Simulation summary

Within PET-OMat-S (machine-learned potential), tetragonal CdSb2Si (I-42d, no. 122) is found to have a C44 of 25.91 GPa, a Poisson's ratio νH in the Hill approximation of 0.302, a polycrystalline P-wave velocity of 3.654 km/s, a transverse sound velocity vt of the polycrystalline aggregate of 1.947 km/s and a θD from elastic constants of 205.5 K. Within HSE06, K4ZnSb2 (R-3m) (remark: doubtful) is found to have a reciprocal of the direction-averaged inverse hole effective mass of 1.529 mₑ. Within PET-OMAD-S (machine-learned potential), cubic Al2PtRh (Fm-3m, no. 225) (remark: without LO-TO splitting) is found to have a maximum zone-center phonon frequency (no LO-TO splitting) of 312 cm⁻¹. Within revTPSS, cubic Cr3NPt (Pm-3m, no. 221) (remark: not the ground state; doubtful) is found to have a volume of 11.0 Å3/atom.